1. hexagonal B$_{2}$Mg, Be in dilute solid solution: r2SCAN heat of solution of Be on Mg's site 0.97 eV, heat of solution of Be on Mg's site at saturation 0.97 eV, change of volume by one atom of Be on Mg's site -1.9 Å³, binding energy of Be on Mg's site with a vacancy 0.08 eV